Calculated properties

- ordered Mg₀.₅Zn₀.₅Te₀.₁₂₅Se₀.₈₇₅ (Pm): HSE energy of mixing from MgZnTe2 and MgZnSe2 in the Pm structure -2.546 meV/atom